Calculated properties

| formula | case | method | remark | isotropic ¹⁴N hyperfine coupling a [MHz] | axial ¹⁴N hyperfine coupling b (A∥ = a + 2b) [MHz] | quadrupole coupling eQVzz/h of ¹⁴N [MHz] | field-gradient asymmetry η | net spin on the atom (in its Voronoi cell) [electrons] | net s spin on the atom (in its PAW sphere) [electrons] |
|---|---|---|---|---|---|---|---|---|---|
| AlN | vacancy–Mg defect pair (VAl–MgAl), charge 0, spin 1, about Cs symmetry, nucleus: N with 2 Al at 1.85 Å and 1 Mg at 2.02 Å, 3.5 Å from the atom with the most spin | HSE06 | the ground state is unsure; may be spin-contaminated | -9.37 | -17.8 | 6.65 | 0.18 | -0.806 | -0.017 |